Sc2ZrZn (#123) | PET-OMat-S (machine-learned potential) | atomic volume 21.3 Å³/atom
HfZr2Ir6Pt3 (#12) | DFT-r2SCAN | atomic volume 15.6 Å³/atom
Y2MnZnC (P4/mmm) | DFT-PBEsol | atomic volume 17.7 Å³/atom
LaAuTe2 (Pnnm) | SevenNet-l3i5 (machine-learned potential) (remark: doubtful: it relaxed to a cell whose proportions differ from the given one's by over 8%) | atomic volume 35.8 Å³/atom
Sc4Au6CuAg (#107) | HSEsol | atomic volume 17.5 Å³/atom
HfRuCoGa (#216) | HSEsol | atomic volume 13.9 Å³/atom
KGaSnS4 (I-4), -1.5% biaxial strain in the (001) plane | DFT (LDA) | atomic volume 25.9 Å³/atom
Au7Cu (Fmmm) | DFT-PBEsol | atomic volume 16.4 Å³/atom